First-principles data

Q: What does DFT-HSE06 give for an O vacancy adjacent to 2 Y atoms substituted for 2 Hf atoms near the monoclinic HfO$_{2}$(001)–amorphous SiO$_{2}$ interface (d = 0.2 Å from interface 1 into m-HfO$_{2}$) (remark: one site in one model; one charge is only metastable; the defect moves or rebonds away from this site; this method missed its lab check)?
A: The transition level above valence band of monoclinic HfO2 (+1/0) is -0.38 eV and the transition level above valence band of monoclinic HfO2 (0/-1) is 7.15 eV.